DFT results

Task: estimate the r²SCAN+U result for Na5Co2F12 (P1).
Answer: cell volume per atom 12.7 Å^3/atom

Q: What does r²SCAN+rVV10 give for Ba2CdBi2 (Ibam)?
A: The bulk modulus is 32 GPa.

Q: What does r2SCAN give for RbCr5Te2Se6 (C2/m)?
A: The calculated min. direct gap is 0.60 eV.

Task: estimate the r2SCAN result for Cs3Al2F9 (R3m).
Answer: high-frequency dielectric constant ε_∞ (r2SCAN) 2.06

Task: estimate the HSE06 result for germania (P6_3mc).
Answer: calculated min. direct gap 5.87 eV
As measured, GeO2 (rutile, P42/mnm) has a band gap of 4.6 eV.

Q: What does r2SCAN give for Y3Zn11 (Immm)?
A: The enthalpy of formation is -0.38 eV atom⁻¹.

Q: What does r²SCAN+rVV10 give for HgAu2SeS (Cm)?
A: The total magnetic moment per atom is 0.00 Bohr magnetons per atom.

Q: What does r²SCAN+D4 give for sulfur tetrafluoride (Fdd2)?
A: The density ρ is 2.36 g cm⁻³ and the energy above the convex hull of competing phases is 62 meV/atom.